First-principles data

## Ti2CoNi3Si6 (space group Amm2), neutral Ni vacancy (site 1 of 2), 24-atom cell
r2SCAN results
remark: doubtful: the average over energy may be far from the value at the Fermi level itself, and can even change the other way
N(E) within ~0.4 eV of E<sub>F</sub>: 0.331 states/eV per atom

## zinc blende indium phosphide(110) surface (space group F-43m, no. 216), 4.2-Å-thick slab
HSE06@PBE results
theoretical VBM–CBM gap: 2.38 eV
experiment: bulk InP (F-43m): band gap 1.34 eV (298 K)

## Ti2N2O (space group Cc)
PBE+U results
orientationally averaged effective hole mass (harmonic average): 1.307 m0

## intermetallic LaIrIn<sub>5</sub> (space group P4/mmm, no. 123), neutral antisite iridium on the indium sublattice (Ir<sub>In</sub>) (11-fold site), 28-atom host supercell
PBE results
N(E) within ~0.4 eV of E<sub>F</sub>: 0.444 states/eV per atom